1. tetragonal HgIn₂S₄ (space group I4̄): GGA-PBEsol calculated band gap 1.07 eV [experimental value: HgIn2S4 (spinel, Fd-3m): band gap = 2.0 eV (300 K, direct, optical)]
2. monoclinic CsGeI₃ (space group P2₁/m), on the lattice of RbGeI3: GGA-PBE calculated band gap 2.35 eV [experimental value: unstrained CsGeI3 (phase not stated): band gap = 1.63 eV (direct)]
3. orthorhombic CuSn₄ (space group Ccce), +2% biaxial strain in the (001) plane, other dimensions held: DFT-LDA calculated band gap 0.00 eV
4. SnHfSi2O8 (space group Pmmm): HSE calculated band gap 3.46 eV
5. monoclinic Cd₂Mg₃S₃Se₃Zn (space group Cm): HSE06@PBE calculated band gap 2.65 eV
6. orthorhombic ClCsFH (space group Ima2), -0.5% biaxial strain in the (010) plane: HSE06@PBE calculated band gap 6.65 eV
7. trigonal AlGaIn₄Sb₆ (space group P3m1): GGA-PBE calculated band gap 0.00 eV
8. Lu3AsSe3 (space group R3m): rSCAN calculated band gap 0.96 eV